DFT results

Calculations on a C atom (in C6H14N; bonded to 3 H and C; one of 4 alike) of the adsorbed product of the step Ge-H* + SiH3(NiPr2) → Ge-NiPr2* + SiH4 on hydrogen-passivated Ge(100)-2×1 surface with a single H on every dimer atom (adsorbed at a surface density of 0.78 × 10¹⁴ per cm²) with r2SCAN ΔSCF on r2SCAN+rVV10 geometries (remark: the product may have lower forms) yield a core-level C 1s binding energy (from the vacuum level of the adsorbate-free surface, calibrated to one measured line) of 289.07 eV.